At the r2SCAN level, vanadium incorporated on the aluminum sublattice in ordered Ga0.125Al0.875N (Cm) (alloy with ordered site occupancy, 4b crystallographic site with 4 adjacent nitrogen atoms, 1.89 Å away on average) shows a V site-projected magnetic moment inside the PAW augmentation sphere, defect charge -1 of 2.39 Bohr magnetons.